DFT results

Formula, Space group, Case, Theory, Remark, γ_surf [J/m²], experiment
InSb, -, "(110) face, 11.7 Å film", PBE, -, 0.4, -
MoP4, "C2/c, monoclinic", "(001) face, 10.8 Å film", PBE, doubtful: it includes the strain energy of another functional's geometry, 1.0, -
beta-Y2Si2O7, "C2/m, monoclinic", "(110) face, 10.8 Å film", PBEsol, doubtful: it includes the strain energy of another functional's geometry, 1.0, -
HfMoN2O2, C2/m, "(110) surface, 11.2 Å film", r2SCAN+rVV10, doubtful: it includes the strain energy of another functional's geometry, 0.8, -
ε-TaN, "P-62m, hexagonal", "(10-10) face, 16.6 Å film", revPBE, doubtful: it includes the strain energy of another functional's geometry, 2.5, -
TiSi3C4, "P3m1, trigonal", "(11-20) face, 6.3 Å film", PBE, -, 2.1, -
HfPdSi, Pnma, "(001) surface, 15.2 Å film", PET-MAD-S 1.6 (machine-learned potential), -, 2.5, -
TiCrH, "Amm2, orthorhombic", "(010) face, 4.8 Å film", PW91, doubtful: it includes the strain energy of another functional's geometry, 2.1, -
PtSn4, "Ccce, orthorhombic", "(001) face, 12.7 Å film", LDA, -, 0.9, -
ZnSn2O5, "Cmcm, orthorhombic", "(001) face, 15.6 Å film", PBEsol+U, doubtful: it includes the strain energy of another functional's geometry, 1.7, -
ScTaMnCo, "P4mm, tetragonal", "(110) face, 10.8 Å film", PBEsol, doubtful, 2.5, -
In2GaP3, "I-4m2, tetragonal", "(100) face, 6.1 Å film", PBE, doubtful: it includes the strain energy of another functional's geometry, 0.7, -
Si3CGe2, "P3m1, trigonal", "(11-20) face, 3.6 Å film", PBE, doubtful: it includes the strain energy of another functional's geometry, 0.4, -
ordered W0.5Mo0.5, "Cmmm, orthorhombic", "(010) face, 9.0 Å film", PW91, doubtful: it includes the strain energy of another functional's geometry, 3.0, -
Cu, -, "(110) face, 5.0 Å film", WC, doubtful: it includes the strain energy of another functional's geometry, 1.9, Cu (Fm-3m): mean surface energy = 1.67 J/m²
GaAlN2, P4/mmm, "(110) surface, 18.6 Å film", PET-MAD-S 1.6 (machine-learned potential), -, 1.3, -
RuNiGe4, "R-3m, rhombohedral", "(11-20) face, 4.1 Å film", PBEsol, -, 1.1, -
RhCo2, P-3m1, "(10-10) surface, 11.3 Å film", PBEsol, doubtful: it includes the strain energy of another functional's geometry, 2.6, -
ZnSiN2, "P3m1, trigonal", "(11-20) face, 4.6 Å film", r2SCAN+D3(BJ), -, 1.8, -
RhCo, "R-3m, rhombohedral", "(11-20) face, 5.3 Å film", PBE, -, 2.2, -
LaB5P, P4mm, "(110) surface, 11.9 Å film", PBE, "doubtful: the cells may differ in a second way, such as a distortion that only some of them made, so their differences needn't come from the stated change", 0.8, -
Ta2TiC3, P-3m1, "(10-10) surface, 5.4 Å film", PET-OMat-S (machine-learned potential), -, 3.4, -
TiSi, "Cmmm, orthorhombic", "(100) face, 9.0 Å film", r2SCAN+rVV10, doubtful: it includes the strain energy of another functional's geometry, 1.8, -
WMoGe2Si2, "Amm2, orthorhombic", "(010) face, 4.6 Å film", PET-OMat-S (machine-learned potential), -, 1.7, -
InBPAs, "P3m1, trigonal", "(11-20) face, 5.6 Å film", PBEsol, -, 0.5, -
Al2BP3, "I-4m2, tetragonal", "(100) face, 3.6 Å film", PBE+D3, doubtful: it includes the strain energy of another functional's geometry, 0.9, -
CrB-type YSi, Cmcm, "(100) surface, 4.3 Å film", PBE, -, 1.6, -
HfZrCN, "R3m, rhombohedral", "(11-20) face, 4.9 Å film", r2SCAN, doubtful: it includes the strain energy of another functional's geometry, 3.5, -
VIr3, "Pm-3m, cubic", "(111) face, 4.4 Å film", PET-MAD-S 1.6 (machine-learned potential), -, 2.6, -
wurtzite ZnTe, P63mc, "(10-10) surface, 7.5 Å film", PET-MAD-S 1.6 (machine-learned potential), -, 0.3, "ZnTe (F-43m): surface energy = 0.56 J/m² ((110) face, fracture energy, fracture experiments)"
A-La2O3, -, "(0001) face, 6.0 Å film", PBE, doubtful: it includes the strain energy of another functional's geometry, 0.6, -
HfMg, P-6m2, "(11-20) surface, 7.6 Å film", PBE, -, 1.3, -